* low-density a-InGaZnO4 model with ρ = 4.75 g·cm⁻³, H atom (neighbours Ga at 1.72 Å (which has 4 O), Zn at 1.73 Å (3 O); nearest O at 2.73 and 2.75 Å) at interstitial H (charge -1; as H on metal; nearest metals Ga at 1.7 Å, Zn at 1.7 Å, Zn at 3.4 Å, In at 3.6 Å and Zn at 3.6 Å): LAK on r²SCAN geometries (remark: such values missed their lab check, which had only other elements; a learned potential made the glass; usually not the lowest form at this charge) C_Q(²H) 0.063 MHz, quadrupolar asymmetry parameter ηQ 0.39